Simulation summary

Task: estimate the r2SCAN with HSE06 band edges result for the Si interstitial in cassiterite (tin dioxide) (optimal growth conditions for forming the defect) (remark: further charges may be stable).
Answer: formation energy with Fermi level at valence band top (charge +4) -5.95 eV, formation energy with Fermi level at valence band top (charge +3) -3.35 eV, formation energy with Fermi level at valence band top (charge +1) 2.22 eV and formation energy with Fermi level at valence band top (charge 0) 5.03 eV

Task: estimate the r2SCAN+rVV10 with HSE06 band edges result for N on S's site in Cd4Te2SeS (I-42m).
Answer: transition level above valence band (0/-1) 0.07 eV and transition level below conduction band (0/-1) 1.31 eV